Q: What does DFT (r2SCAN) give for N8 Zr7 (P-1)?
A: The r²SCAN adsorption energy of H is -0.15 eV.

Task: estimate the DFT (r2SCAN) result for the (0001) surface of NaCaPt6Cu2B2 (P6/mmm) (slab: large).
Answer: r²SCAN adsorption energy of H -0.81 eV

Task: estimate the DFT (r2SCAN) result for the (2 1 1) surface of Mg1 Ni1 Pt4 Zn4 (P4/m) (slab: large).
Answer: r²SCAN adsorption energy of H -0.58 eV, r²SCAN adsorption energy of S -1.60 eV and r²SCAN adsorption energy difference ΔE_H* − ΔE_S* 1.02 eV

Q: What does DFT (r2SCAN) give for the (0001) surface of Al7 Nb2 Ta4 (R-3m) (slab: large)?
A: The r²SCAN adsorption energy of H is -0.57 eV.

Task: estimate the DFT (r2SCAN) result for the (1 0 2) surface of Fe3 Ga2 Li3 Se8 (P-4) (slab: large).
Answer: r²SCAN adsorption energy of H 0.61 eV, ΔE_CO* (r2SCAN) -0.25 eV and atomic hydrogen adsorption energy minus CO adsorption energy from the r²SCAN meta-GGA 0.86 eV

Q: What does DFT (r2SCAN) give for the (1 0 0) surface of Cu1 Si1 Sr1 (P21/c)?
A: The r²SCAN adsorption energy of H is -0.37 eV, the r²SCAN adsorption energy of N is -0.70 eV and the r²SCAN adsorption energy difference ΔE_H* − ΔE_N* is 0.33 eV.

Task: estimate the DFT (r2SCAN) result for the (0 0 1) surface of Al3 Au1 Cd1 Ni1 Pd3 (Amm2) (slab: large).
Answer: r²SCAN adsorption energy of H 0.15 eV, r²SCAN adsorption energy of O 1.56 eV and r²SCAN adsorption energy difference ΔE_H* − ΔE_O* -1.41 eV

Q: What does DFT (r2SCAN) give for the (1 0 0) surface of Mg3 Mn2 N10 Ti5 (P21/m)?
A: The r²SCAN adsorption energy of H is -0.03 eV, the ΔE_OH* (r2SCAN) is -0.02 eV and the atomic hydrogen adsorption energy minus OH adsorption energy from the r²SCAN meta-GGA is -0.01 eV.

Task: estimate the DFT (r2SCAN) result for Ga2 Ni3 Zn1 (P-3m1) (slab: large).
Answer: r²SCAN adsorption energy of H -0.52 eV, ΔE_CH3* (r2SCAN) 0.80 eV and atomic hydrogen adsorption energy minus CH3 adsorption energy from the r²SCAN meta-GGA -1.32 eV

Task: estimate the DFT (r2SCAN) result for the (1 0 0) surface of Nb8 Ta1 Te1 (P21/c) (slab: large).
Answer: r²SCAN adsorption energy of H -0.58 eV, r²SCAN adsorption energy of Cl -0.66 eV and r²SCAN adsorption energy difference ΔE_H* − ΔE_Cl* 0.08 eV

Q: What does DFT (r2SCAN) give for the (1 0 0) surface of Ca2 La1 O7 V2 (Cmc21) (slab: large)?
A: The r²SCAN adsorption energy of H is 0.04 eV.

Q: What does DFT (r2SCAN) give for the (0 0 1) surface of Cu3 O1 (I-4m2)?
A: The r²SCAN adsorption energy of H is 0.60 eV.